Simulation summary

Crystal  Space group  System  Functional  Remark  Result
BaSrCl4  R-3m  (11-20) surface, 10.0 Å film  DFT-HSE06  -  calculated direct band gap 5.931 eV
Ga2Ge2O7  P21/c  (010) surface, 14.6 Å film  r²SCAN+D3(BJ)-ATM  -  E_vac − E_CBM 5.35 eV
Ti4Fe3Pd  P4/mmm  -  optB88-vdW  -  D(E) averaged from about 0.4 eV below to about 0.4 eV above E_F 0.928 states/eV per atom; spin polarization P close to the Fermi level 18.65 %; largest atomic spin magnetic moment 0.710 μ_B
monoclinic NaSbSe₂  C2/m  -  LAK  -  median ħω of optical transitions 3.640 eV
orthorhombic Fe₁₃Ga₃  Amm2  point defect Zn_Ga (next to 12 Fe and 2 Ga), 1 out of 6  DFT-r2SCAN  -  lattice parameter a 8.190 Å; lattice parameter b 5.696 Å; c-axis lattice parameter 8.301 Å; ⟨d⟩ from the doped site to its 14 NNs 2.685 Å; relative change in mean atomic volume -0.237 %
MgAl2O4  Cmcm  Bi substituting for Mg, 1 in 10  DFT-HSE06  doubtful: it includes the strain energy of another functional's geometry  substitution energy 10.33 eV
monoclinic La₃Ag₃Zn₈  C2/m  point defect V_La⁰ (site 2 of 2), 28-atom supercell, referenced to the pure elements  optPBE-vdW  doubtful: it includes the strain energy of another functional's geometry  ΔE_f 2.69 eV
tetragonal Al₂BAs₃(100) surface  I-4m2  5.6 Å thick film  SCAN+rVV10  doubtful: it includes the strain energy of another functional's geometry  E_surf 1.02 J m⁻²